Simulation summary

Within optB88-vdW, a neutral Sc-on-In antisite (site 2 of 3) in ScInN2 [Amm2] (24-atom cell, from the pure elements) (remark: doubtful: it includes the strain energy of another functional's geometry) is found to have an E$_{f}$ of -4.88 eV.
A neutral interstitial B atom ($\mathrm{B_{i}}$) in Li$_{2}$PbIn [P4/mmm] (32-atom supercell, referenced to the pure elements) was studied in PET-OMAD-S (machine-learned potential), where its E$_{f}$ equals 2.56 eV.
A neutral F interstitial in zinc-blende InAs [F-43m] (32-atom cell, As-rich) was studied in PBE, where its E$_{f}$ equals -2.16 eV.
A neutral interstitial H atom ($\mathrm{H_{i}}$) in Ga$_{3}$V$_{3}$N$_{8}$ [Pm] (28-atom supercell, referenced to the pure elements) was studied in PET-OMat-S+D3(BJ) (machine-learned potential), where its E$_{f}$ equals -1.08 eV.